r²SCAN+D3(BJ) run on FeCo3S4 (#121) (remark: doubtful: the cell and its end members may not have kept one structure) finished: mixing enthalpy with respect to P4/nmm FeS and P4/nmm CoS = -67.86 meV atom⁻¹